Calculated properties

When V4ZnC2S in P-6m2, hexagonal is calculated with PET-MAD-S 1.6 (machine-learned potential), the lowest zone-center optical phonon frequency (negative if imaginary) is 110.4 cm-1.